First-principles data

We ran rev-vdW-DF2 on the band of the O-H stretch of weakly hydrogen-bonded OH bonded to Si (the higher in wavenumber of 2 such; 4 modes per cell) at the reacting site after the step O-MoOCl3* + H2O → O-MoOCl2(OH)* + HCl (earlier: MoOCl4 binds at O-H and loses Cl as HCl) on α-cristobalite SiO$_2$(101) surface with 4.9 single silanol groups per nm² (1.6 nm² cell) (remark: the product may have lower forms) and found that its average length of the stretching bonds is 0.978 angstrom.